DFT results

Within PBEsol, the band of the Hf-N stretch of N bonded to two C and Hf (mixed with the rock of CH3 bonded to C; the higher in wavenumber of 2 such; one mode per cell) at the reacting site before the step O-H* + O-Hf(NEtMe)3* → (O)2Hf(NEtMe)2* + HNEtMe (earlier: Hf(NEtMe)4 binds at O-H and loses NEtMe as HNEtMe) on amorphous SiO2 with 4.1 OH per nm² (1.5 nm² cell) (remark: one small patch, and a learned potential made the glass) is found to have an average length of the stretching bonds of 2.005 Å.
The band of the antisymmetric C-H stretch of CH3 bonded to Si (6 modes per cell) at the reacting site after the step N-H* + SiMe3(NMe2) → N-SiMe3* + HNMe2 on amorphous Si3N4 surface terminated with 4.3 NH2 and 4.3 NH groups per nm² (1.2 nm² supercell) was studied in r²SCAN+rVV10 (remark: one small patch, and a learned potential made the glass; the product may have lower forms), where its average length of the stretching bonds equals 1.095 Å and its Cartesian IFC between the bonded atoms in the bond direction equals 29.9 eV/Å².